Q: What does HISS give for Si-site B complexed with H in the vicinity of the Si(001)–SiO2 interface (7.8 Å on the silicon side of interface no. 1) (remark: one site in one model; not checked against measurements)?
A: The energy change on passivation, with atoms exchanged with H2 molecules and the Fermi level at the centre of the silicon band gap (negative if energy is released) is 0.36 eV.

Q: What does DFT-HSE06 give for a Si dangling bond (backed by three Si) with added H near the interface of HfSiO4 on Si(001) (0.7 Å into the Si from interface 1, the upper (001) face of Si against HfSiO4) (remark: one site in one model; a lower structure may be missing; this method missed its lab check)?
A: The energy change on passivation, with atoms exchanged with H2 molecules and the Fermi level at the centre of the silicon band gap (negative if energy is released) is -1.15 eV.